{"formula": "silicon carbide (SiC)", "sg": "#216", "case": "N_i at the 90° Si-core Shockley partial, Burgers vector 1/6⟨112⟩, line along ⟨110⟩, glide plane (111), core structure: glide set, with the double-period reconstruction, one defect per 12.3 Å of line", "xc": "HSE06 on r2SCAN geometries", "remark": "not checked against measurements", "bulk defect level (+1/0) above Ev [eV]": 1.12, "bulk defect level (0/-1) above Ev [eV]": 2.20}